PBEsol predicts that SnYSbS4 [I-4m2] has a theoretical energy gap of 0.00 eV.

LDA predicts that B2 IrAl [Pm-3m] (at 1.5 GPa) has a theoretical energy gap of 0.00 eV.